First-principles data

Formula; Space group; System; Method; Distance from the Pt atom to its nearest neighbour, Ge (charge +2) [Å]; Distance from the Pt atom to its nearest neighbour, S (charge 0) [Å]
Ge4Se3S; P-1; interstitial Pt, an ordered alloy; r2SCAN+rVV10; 2.38; 2.30